Q: What does DFT (PBEsol) give for simple cubic Ge (remark: doubtful: the k-mesh, or the interpolation on it, may be too coarse)?
A: The bulk modulus is 79 GPa.
In experiments on Ge (diamond, Fd-3m), the bulk modulus is 76 GPa.